First-principles data

r2SCAN gives the (100) surface of NiV2S4 (C2/m) (ending in Ni over S) a work function of 4.1 eV. r2SCAN gives Mg₄SrGe₂(110) (P4₂/mnm) (terminated by Sr₂Ge₂ over 2 Mg) a work function of 2.9 eV.